DFT results

When a substitutional bismuth impurity at the mercury site (site 3 of 3) in Hg5Se3Te2 (No. 8) (1 of 15 replaced) is calculated with r2SCAN, the unit cell dimension a is 7.755 Å, the b-axis length is 22.53 Å, the unit-cell parameter c is 4.558 Å, the mean dopant-site bond length (CN = 4) is 2.942 Å and the relative change in volume per atom is 2.165 %.

We ran HSE12s on ScSe5 (Cmcm) (remark: doubtful) and found that its electronic DOS in a window of about ±0.4 eV centered on the Fermi energy is 0.249 states/eV per atom.

We ran HSE06 on the (11-20) surface of CaAlAsO (P63mc) (7.8 Å film) and found that its theoretical band gap is 2.98 eV.

When a substitutional bismuth impurity at the tellurium site (next to 1 Cd and 3 Mg) in Cd3Mg3S4Te2 (No. 156) (1 of 8 replaced) is calculated with r2SCAN, the ΔE_sub is 2.47 eV.